Compound, Symmetry, Case, Method, Remark, Result
cubic molybdenum, Im3̄m, "Ar interstitial (Arᵢ), most stable position, Ar coordination: 4 Mo", r²SCAN, -, closest Ar-Mo contact 2.21 Å; separation of the argon atom from the closest ideal Ar-neighboring molybdenum lattice site 1.76 Å
orthorhombic disilicon dinitride oxide, Cmc2₁, Er substituting for Si (ErSi), r²SCAN, -, "N_unpaired (excluding 4f, q = +3) 0.0; N_unpaired (excluding 4f, q = 0) 1; N_unpaired (excluding 4f, q = -1) 0.0"
reaction MoCp2* + H* → Mo(Cp)* + CpH* on Si-terminated tetragonal MoSi2(112), -, -, harmonic transition-state theory on RPBE//rev-vdW-DF2, "the surface itself rearranges; the saddle is only one stage's, and another may be higher; DFT didn't follow the whole path", "log10 of the forward rate constant in site⁻¹ s⁻¹ at 200 °C and unit coverages -1.3; log10 of the forward rate constant in site⁻¹ s⁻¹ at 300 °C and unit coverages 1.1; log10 of the forward rate constant in site⁻¹ s⁻¹ at 400 °C and unit coverages 2.8; log10(k_rev/s⁻¹) at 300 °C, per site at unit coverages -17.2"
monoclinic hafnium dioxide, -, Mg interstitial (Mgᵢ), DD-RSH-CAM, the carriers may be the host's own; a lower state may be missing; a charge may not be stable; this method missed its lab check, (+2/+1) level relative to the valence band maximum 5.93 eV; (+2/+1) level's depth below the conduction band minimum 0.86 eV; (+1/0) level relative to the valence band maximum 5.93 eV; (+1/0) level's depth below the conduction band minimum 0.86 eV
formation of cyclo[C(CH₂CH₃)CH₂CH₂CH₂CH₂]* and H* from cyclo[CH(CH₂CH₃)CH₂CH₂CH₂CH₂]* on the Ru(0001) facet, -, -, rev-vdW-DF2, -, d(C–H) at the transition state for the bond being cleaved 1.59 Å; magnitude of the imaginary frequency at the transition state in the rigid-slab approximation 908 cm⁻¹; net Bader charge on the adsorbate in the activated complex -0.14 e; zero-point energy correction to the forward activation energy -0.18 eV
cubic calcium fluoride, -, Mg interstitial (Mgᵢ), HSE06, a lower state may be missing; the carriers may be the host's own; a further charge may be stable; this method missed its lab check, highest stable defect charge state 2 e
YMgPd, P-62m, r2SCAN structure, r²SCAN + Boltzmann transport with a constant relaxation time, this method missed its lab check on Hall coefficients for a constant mean free path; the mean Hall coefficient's sign depends on the scattering that is assumed; so anisotropic that a polycrystal's value can lie far from the mean, "ordinary low-field Hall coefficient R_H for B ∥ a at 295 K (negative for electrons) -0.930 ×10⁻¹⁰ m³/C; low-field ordinary Hall coeff. (295 K, B ∥ c, n-type negative) -8.74 ×10⁻¹⁰ m³/C; ordinary Hall coefficient R_0 in the weak-field limit at 295 K, averaged over directions (negative for electron-like carriers) -3.53 ×10⁻¹⁰ m³/C"
amorphous AlN, -, "one N2 molecule, at one cell's lowest site, centred 1.93 Å from the nearest atom of the undisturbed glass, closest contact N to Al 2.11 Å, at rest", r²SCAN+rVV10, "a learned potential made the glass; bonds of the glass change; for the intact gas, which may also react with the glass; the gas is partly an ion, which semilocal DFT favours", q_Bader(molecule) -0.40 e; separation of the bonded atoms in the molecule 1.122 Å; max. atomic displ. (host atoms) 0.69 Å; glass-network distortion energy ΔE_dist 0.33 eV